triclinic In2AlGaSe4 in P1 (+1.6% equibiaxial strain in (001), other strain components zero) was studied in DFT-LDA, where its calculated E_gap equals 0.5 eV. Within r²SCAN, triclinic Ge4TeSeS4 in P1 is found to have a Debye temperature from elastic wave velocities of 132.1 K. monoclinic BiAsSe in C2/m (under 2 GPa pressure) was studied in HSE06+D3(BJ), where its volume equals 25 Å³ per atom. trigonal HfMoS2Te2 in P3m1 was studied in r2SCAN+rVV10, where its electronic density of states near the Fermi level (within about 0.2 eV) equals 0.294 states/eV per atom. Within r²SCAN, hexagonal SrPd3Au2 in P6/mmm is found to have a ρ0λ along c of 13.05 10⁻¹⁶ Ω m². hexagonal Mg4IrPtSi2 in P-6m2 was studied in r²SCAN, where its formation enthalpy equals -0.7 eV atom⁻¹. Within r²SCAN, rhombohedral SnGeSTe in R3m (+2.4% equibiaxial strain in (0001), other strain components zero) is found to have an E_strained − E_unstrained of 9.960 meV atom⁻¹ and an average in-plane stress (tensile positive) of 2.418 GPa. Hf2MoPd in Fm-3m was studied in r²SCAN (remark: without LO-TO splitting), where its ω_max(Γ) equals 195 cm-1. Within GGA-PBEsol, B3P2Sb in P3m1 is found to have a formation enthalpy of 0.0 eV atom⁻¹. Within HSE, monoclinic GaAl3As3Sb in Cm (biaxially strained by -0.5% in the (100) plane) is found to have a lowest zone-centre optic mode frequency (negative when imaginary) of 61.02 cm-1. tetragonal MnAl in P4/mmm was studied in HSEsol, where its calculated E_gap equals 0.0 eV. Within GGA-PBEsol, hexagonal InFeO3 in P63/mmc (remark: not the ground state) is found to have an electronic density of states near the Fermi level (within about 0.2 eV) of 0.698 states/eV per atom, a near-EF spin polarization of -79.56 % and a largest single-site spin moment (m_max) of 2.291 μ_B.